DFT results

With PBEsol+DMFT at 600 K, paramagnetic, we obtain for CrRuCl6 [P-31m] (double counting: following, kelvin: 600) a DMFT band gap in the paramagnetic phase of 0.6 eV, a maximum persistent local magnetic moment along one axis in the paramagnetic state (DMFT) of 3.0 μ_B and a largest single-axis instantaneous local moment from dynamical mean-field theory of 3.20 μ_B. With PBEsol+DMFT at 600 K, paramagnetic, we obtain for K2MnV2O7 [P-421m] (double counting: following, kelvin: 600) a DMFT band gap in the paramagnetic phase of 2.8 eV, a maximum persistent local magnetic moment along one axis in the paramagnetic state (DMFT) of 4.8 μ_B and a largest single-axis instantaneous local moment from dynamical mean-field theory of 4.80 μ_B. With PBEsol+DMFT at 600 K, paramagnetic, we obtain for Br5 Mn1 Ru1 [C2/m] (double counting: following, kelvin: 600) a DMFT band gap in the paramagnetic phase of 0.2 eV, a maximum persistent local magnetic moment along one axis in the paramagnetic state (DMFT) of 4.8 μ_B and a largest single-axis instantaneous local moment from dynamical mean-field theory of 4.85 μ_B. Calculations on NdMnO3 [Pnma] (double counting: following, kelvin: 600) with PBEsol+DMFT at 600 K, paramagnetic (remark: 4f levels left out; 4f moments left out) yield a DMFT band gap in the paramagnetic phase of 1.1 eV, a maximum persistent local magnetic moment along one axis in the paramagnetic state (DMFT) of 3.9 μ_B and a largest single-axis instantaneous local moment from dynamical mean-field theory of 3.97 μ_B. With PBEsol+DMFT at 600 K, paramagnetic, we obtain for CoSc2RuO6 [R3] (double counting: following, kelvin: 600) a DMFT band gap in the paramagnetic phase of 0.8 eV, a maximum persistent local magnetic moment along one axis in the paramagnetic state (DMFT) of 2.9 μ_B and a largest single-axis instantaneous local moment from dynamical mean-field theory of 2.88 μ_B. Calculations on K1 Ni1 O5 Y2 [Pnma] (double counting: following, kelvin: 600) with PBEsol+DMFT at 600 K, paramagnetic yield a DMFT band gap in the paramagnetic phase of 0.5 eV, a maximum persistent local magnetic moment along one axis in the paramagnetic state (DMFT) of 1.0 μ_B and a largest single-axis instantaneous local moment from dynamical mean-field theory of 1.35 μ_B. Calculations on La2CoTcO6 [P21/c] (double counting: following, kelvin: 600) with PBEsol+DMFT at 600 K, paramagnetic yield a DMFT band gap in the paramagnetic phase of 1.4 eV, a maximum persistent local magnetic moment along one axis in the paramagnetic state (DMFT) of 2.8 μ_B and a largest single-axis instantaneous local moment from dynamical mean-field theory of 2.87 μ_B. Calculations on cobalt(II) tellurite (CoTeO3) [R-3] (double counting: following, kelvin: 600) with PBEsol+DMFT at 600 K, paramagnetic yield a DMFT band gap in the paramagnetic phase of 2.7 eV, a maximum persistent local magnetic moment along one axis in the paramagnetic state (DMFT) of 2.8 μ_B and a largest single-axis instantaneous local moment from dynamical mean-field theory of 2.88 μ_B. With PBEsol+DMFT at 600 K, paramagnetic, we obtain for ordered VBr2.5Cl0.5 [Fdd2] (double counting: following, kelvin: 600) a DMFT band gap in the paramagnetic phase of 0.3 eV, a maximum persistent local magnetic moment along one axis in the paramagnetic state (DMFT) of 2.1 μ_B and a largest single-axis instantaneous local moment from dynamical mean-field theory of 2.31 μ_B. Calculations on lithium manganese(II) phosphate (LiMnPO4) [Cmcm] (double counting: following, kelvin: 600) with PBEsol+DMFT at 600 K, paramagnetic yield a DMFT band gap in the paramagnetic phase of 5.4 eV, a maximum persistent local magnetic moment along one axis in the paramagnetic state (DMFT) of 4.9 μ_B and a largest single-axis instantaneous local moment from dynamical mean-field theory of 4.88 μ_B. Calculations on Ba1 Cr2 O4 [P21/m] (double counting: following, kelvin: 600) with PBEsol+DMFT at 600 K, paramagnetic yield a DMFT band gap in the paramagnetic phase of 2.9 eV, a maximum persistent local magnetic moment along one axis in the paramagnetic state (DMFT) of 2.9 μ_B and a largest single-axis instantaneous local moment from dynamical mean-field theory of 3.06 μ_B.